Calculated properties

Within r²SCAN+rVV10, Sn on B's site beside O on N's site in free-standing monolayer h-BN (remark: depends on the cell's size; not checked against measurements) is found to have a complex binding energy (neutral pair from neutral constituents, > 0 is attractive) of 5.11 eV.